| Compound | Case | Theory | Remark | Core-level Hf 4f7/2 binding energy (from the vacuum level of the adsorbate-free surface, calibrated to one measured line) [eV] |
|---|---|---|---|---|
| (-111)-oriented monoclinic HfO2 after surface hydroxylation (2.3 × 10¹⁴ terminal and 2.3 × 10¹⁴ bridging OH groups/cm²) | surface Hf atom (bonded to 6 O, and to O of the adsorbate; 1.8 Å below the adsorbate-free surface's top heavy atom; one of 2 alike) beside reacted MeSO3H (split into CH3O3S (on Hf) and H (on O)), at a coverage of 0.76/nm² | HSE06 ΔSCF on r2SCAN+rVV10 geometries | its lab check passed, but had no case like this; its calibration, in a metal, may not carry over; other products may be lower; less sure for a transition metal in a compound | 21.45 |
| α-SiO2(0001) (quartz) with 9.7 geminal Si–OH groups per nm² | Hf atom (in C11H25HfN3; bonded to 3 N and 5 C, and to O of the surface) of reacted HfCp(NMe2)3 (turned into C11H25HfN3 (with H2 from the slab, on O)), at a coverage of 0.70/nm² | r2SCAN ΔSCF on r2SCAN+rVV10 geometries | its lab check passed, but had no case like this; its calibration, in a metal, may not carry over; other products may be lower; less sure for a transition metal in a compound | 22.25 |